Within r2SCAN, Bi2O2S in C2/c is found to have a bismuth 6s occupation number per atom of 1.8, a band center ε_6s − E_VBM of occupied Bi states of -8.99 eV, a bismuth 6p occupation number per atom of 1.5, a band center ε_6p − E_VBM of occupied Bi states of -3.66 eV, an oxygen 2p occupation number per atom of 5.0 and a band center ε_2p − E_VBM of occupied O states of -2.99 eV.

SrLa2Mg in Immm was studied in r2SCAN, where its lanthanum 5d occupation number per atom equals 2.7, its DOS-weighted average of E − E_F over occupied La 5d states equals -0.72 eV, its lanthanum 4f occupation number per atom equals 0.1 and its DOS-weighted average of E − E_F over occupied La 4f states equals -0.47 eV.

the Zr-Cu-In compound Zr2Cu2In in Cmmm was studied in r2SCAN, where its zirconium 4d occupation number per atom equals 3.2, its DOS-weighted average of E − E_F over occupied Zr 4d states equals -1.99 eV, its copper 3d occupation number per atom equals 9.6, its DOS-weighted average of E − E_F over occupied Cu 3d states equals -3.60 eV, its indium 5s occupation number per atom equals 1.2 and its DOS-weighted average of E − E_F over occupied In 5s states equals -6.08 eV.

Within r2SCAN, Zr4CuC2N in R-3m is found to have a zirconium 4d occupation number per atom of 2.8, a DOS-weighted average of E − E_F over occupied Zr 4d states of -3.01 eV, a copper 3d occupation number per atom of 9.7, a DOS-weighted average of E − E_F over occupied Cu 3d states of -3.04 eV, a carbon 2p occupation number per atom of 3.3 and a DOS-weighted average of E − E_F over occupied C 2p states of -3.12 eV.

the lanthanum cobalt phosphide La3Co4P4 in Immm was studied in r2SCAN, where its lanthanum 5d occupation number per atom equals 2.3, its lanthanum 4f occupation number per atom equals 0.2, its DOS-weighted average of E − E_F over occupied La 4f states equals -1.82 eV, its cobalt 3d occupation number per atom equals 8.0, its DOS-weighted average of E − E_F over occupied Co 3d states equals -1.64 eV and its phosphorus 3p occupation number per atom equals 3.7.

Ag5Zn2Al4 in C2/m was studied in r2SCAN, where its silver 4d occupation number per atom equals 9.8, its DOS-weighted average of E − E_F over occupied Ag 4d states equals -5.53 eV, its zinc 3d occupation number per atom equals 10, its DOS-weighted average of E − E_F over occupied Zn 3d states equals -8.00 eV, its aluminum 3p occupation number per atom equals 2.6 and its DOS-weighted average of E − E_F over occupied Al 3p states equals -3.84 eV.

Within r2SCAN, the yttrium ruthenium gold carbide Y2RuAuC in P4/mmm is found to have an yttrium 4d occupation number per atom of 2.0, a DOS-weighted average of E − E_F over occupied Y 4d states of -2.56 eV, a ruthenium 4d occupation number per atom of 7.2, a DOS-weighted average of E − E_F over occupied Ru 4d states of -2.35 eV, a gold 5d occupation number per atom of 9.6 and a DOS-weighted average of E − E_F over occupied Au 5d states of -4.63 eV.

the palladium rhodium telluride PdRh2Te4 in C2/m was studied in r2SCAN, where its tellurium 5p occupation number per atom equals 4.1 and its DOS-weighted average of E − E_F over occupied Te 5p states equals -3.77 eV.

the lanthanum vanadium oxide La5V2O12 in C2 was studied in r²SCAN+U, where its oxygen 2p occupation number per atom equals 4.8 and its band center ε_2p − E_VBM of occupied O states equals -2.93 eV.

the cesium protactinium vanadium oxide CsPaV2O8 in P-3m1 was studied in r2SCAN, where its cesium 5p occupation number per atom equals 6.0, its band center ε_5p − E_VBM of occupied Cs states equals -5.45 eV, its protactinium 6d occupation number per atom equals 1.5, its band center ε_6d − E_VBM of occupied Pa states equals -2.82 eV, its protactinium 5f occupation number per atom equals 1.5 and its band center ε_5f − E_VBM of occupied Pa states equals -1.81 eV.

Within r2SCAN, the hafnium titanium germanide Hf3Ti2Ge3 in P6_3/mcm is found to have a hafnium 5d occupation number per atom of 3.1, a DOS-weighted average of E − E_F over occupied Hf 5d states of -2.28 eV, a titanium 3d occupation number per atom of 3.0, a DOS-weighted average of E − E_F over occupied Ti 3d states of -1.55 eV, a germanium 4s occupation number per atom of 1.3 and a DOS-weighted average of E − E_F over occupied Ge 4s states of -9.35 eV.

Within r²SCAN+U+rVV10, Yb2Cu3Te4O12Cl4 in P-1 is found to have an oxygen 2p occupation number per atom of 5.0 and a band center ε_2p − E_VBM of occupied O states of -2.93 eV.